Calculated properties

- PbPa2O6 (P-31m, no. 162): r²SCANh E_form -3.2 eV per atom
- Lu15Co16Ni17 (F-43m, no. 216): DFT-r2SCAN E_form -0.3 eV per atom
- Sr5TeSe4 (R-3m): r²SCAN+rVV10 E_form -2.3 eV per atom
- L12 Fe3Ga: DFT-r2SCAN E_form -0.1 eV per atom
- KV2O5 (P21/m): DFT-PBEsol E_form -2.4 eV per atom
- hexagonal Y2Co17: DFT-r2SCAN E_form -0.1 eV per atom
- Fe2GaV3O12 (P-1): r²SCAN+U E_form -2.1 eV per atom
- LuH (Fm-3m, no. 225): DFT-r2SCAN E_form -0.3 eV per atom
- V2Mo2O11 (Pmn21): DFT-r2SCAN E_form -2.2 eV per atom
- MgBe3O4 (Pmn21, no. 31): DFT-HSE06 E_form -2.8 eV per atom
- BeInSiN3 (Cc): DFT-r2SCAN E_form -0.9 eV per atom
- Mg5Sc10HfZrTe21Se3 (P3m1, no. 156), spin-paired calculation: r²SCAN+rVV10 E_form -1.3 eV per atom
- Sm3IrIn5 (P-62m, no. 189): DFT-r2SCAN E_form -0.7 eV per atom
- BaIrAl (P4/nmm): r²SCAN+rVV10 E_form -0.6 eV per atom
- CuPb2Bi2 (P4/mnc, no. 128), spin-paired calculation: DFT-r2SCAN E_form 0.1 eV per atom
- Ge3I4Br2 (C2/m, no. 12): r²SCAN+D4 E_form -0.4 eV per atom